compound, space group, case, method, result, lab value
tetragonal CaOsPtSi2, I-4m2, -, DFT (PBEsol), bulk modulus 150 GPa, -
hexagonal molybdenum phosphide, -, biaxially strained by -1.5% in the (11-20) plane, hybrid DFT (HSE06), density of electronic states g(E) within roughly 0.2 eV on either side of the Fermi level 0.291 states/eV per atom; avg. Fermi velocity v_F 7.807 10⁵ m/s; total energy per atom referenced to zero strain 10.90 meV per atom; average in-plane stress (tensile positive) -8.327 GPa, -
triclinic MoN2F4, P-1, P = 2 GPa, hybrid DFT (HSE06), maximum spin magnetic moment on a single atom 1.215 Bohr magnetons, -
monoclinic Ba6Se3TeS2, C2/m, -, DFT (r2SCAN), static relative permittivity 13.6, -
rhombohedral Nb2Ni3Co, R-3m, -, DFT (r2SCAN), stiffness matrix element C33 399.2 GPa; stiffness matrix element C44 109.3 GPa; Poisson's ratio ν_H in the Hill approximation 0.309; longitudinal acoustic velocity (polycrystalline average) 6.366 km s⁻¹; v_t (polycrystal) 3.344 km s⁻¹; Debye temperature derived from elastic moduli 478.1 K, -
tetragonal PtIr2CuAl4, P4mm, -, hybrid DFT (HSE06), density of electronic states g(E) within roughly 0.2 eV on either side of the Fermi level 0.211 states/eV per atom, -
chalcopyrite AgGaS2, I-42d, -1.5% biaxial strain in the (110) plane, hybrid DFT (HSE06), unit-cell edge length a 5.767 Å; cell parameter along the c axis 10.31 Å; D_calc 4.686 g/cc; average nearest-neighbour interatomic distance 2.345 Å; shortest Ag–X distance (X in the first shell) 2.547 Å; distance from Ag to its farthest first-shell neighbor 2.567 Å, "unstrained AgGaS2 (chalcopyrite, I-42d): a = 5.754, c = 10.3 Å, density = 4.72 g/cm³ (X-ray)"
Rb2ZrCl6, R-3, +1.2% biaxial strain in the (11-20) plane, HSE06+D3(BJ), calculated band gap E_g 4.87 eV, -